First-principles data

1. reaction IrCp(CO)* → Ir(CO)* + (Cp)* on Ir(100): harmonic transition-state theory on r²SCAN+rVV10//rev-vdW-DF2 (remark: the same calculation in rev-vdW-DF2 missed its lab check on barriers) log10 of the reverse reaction rate per site in s⁻¹ at unit coverages and 300 °C 0.5